Simulation summary

* tetragonal RuNiGa2 (space group P4/mmm, tetragonal), strained +1.5% in shear between [100] and [001]: revPBE density of states at the Fermi level 0.358 states/eV per atom, mean Fermi velocity 5.327 10⁵ m/s, energy relative to the unstrained cell 0.864 meV/atom, shear stress 1.296 GPa
* trigonal YInAlN3 (space group P3m1, trigonal), biaxially strained by -2% in the (0001) plane: GW (G0W0 from PBE) calculated smallest direct gap 2.480 eV
* orthorhombic GeS2 (space group Ibam, orthorhombic): DFT (LDA) (remark: without LO-TO splitting) highest zone-center phonon frequency 440 cm⁻¹
* trigonal InB2N2As (space group P3m1, trigonal): r2SCAN+D3(BJ) density 6.181 g/cm³, mean distance to the nearest neighbour 1.816 Å, lattice constant a 2.691 Å, lattice constant c 10.25 Å, mean distance from the As site to its first shell of neighbours 2.171 Å
* tetragonal RbScFeN2 (space group P-4m2, tetragonal): DFT (PBEsol) (remark: not the ground state) calculated band gap 0.00 eV
* Bi2Te3-type In2Te3 (space group R-3m), -1.2% biaxial strain in the (0001) plane: PBE+D3(BJ) lattice constant a 4.234 Å, lattice constant c 28.62 Å, density 6.865 g/cm³, mean distance to the nearest neighbour 2.938 Å, shortest distance from Te to its first shell of neighbours 2.894 Å, longest distance from Te to its first shell of neighbours 3.116 Å [experiment: In2Te3 (tetradymite type, R-3m): a = 4.27, c = 29.65 Å (high-pressure phase); unstrained In2Te3 (F-43m): density 5.8 g/cm³]
* monoclinic W7Mo (space group C2/m, monoclinic), biaxially strained by +2.4% in the (001) plane: AM05 calculated band gap 0.00 eV
* rhombohedral Hf3Zr2O10 (space group R-3m, rhombohedral), at a pressure of 16 GPa: DFT (PBEsol) lattice constant a 3.500 Å, lattice constant c 42.86 Å, density 9.620 g/cm³, mean distance to the nearest neighbour 2.136 Å, shortest distance from O to its first shell of neighbours 2.128 Å, longest distance from O to its first shell of neighbours 2.161 Å
* trigonal SnSi5C4Ge2 (space group P3m1, trigonal), -1.5% [1-100] uniaxial strain, lateral dimensions fixed: GFN1-xTB (tight binding) density of states within about 0.4 eV of the Fermi level 0.153 states/eV per atom
* orthorhombic K2SnTe3 (space group Cmce, orthorhombic): DFT (PBE) longest distance from Sn to its first shell of neighbours 2.869 Å
* trigonal Hg3SSeTe (space group P3m1, trigonal): DFT (r2SCAN) volume 30.4 Å³ per atom
* 2H-BaMnO3 (space group P63/mmc), spins ferromagnetic: AM05 net magnetic moment 0.60 μB per atom
* hexagonal AuHg (space group P6_3/mmc, hexagonal), at the lattice parameters of AuSn: revPBE density of states within about 0.2 eV of the Fermi level 0.240 states/eV per atom, mean Fermi velocity 11.54 10⁵ m/s
* monoclinic MnFeCo2 (space group P2/m, monoclinic): DFT (LDA) net magnetic moment 2.15 μB per atom
* rhombohedral Sc4InN5 (space group R-3m, rhombohedral), biaxially strained by -3% in the (0001) plane: DFT (PBE) (remark: doubtful: the gap is so narrow that the bands may be inverted) hole mass (harmonic mean over directions) 0.394 m_e
* BN (space group P63/mmc): hybrid DFT (HSE06) calculated band gap 2.64 eV [experiment: BN (hexagonal, P63/mmc): band gap 6.4 eV (approximate)]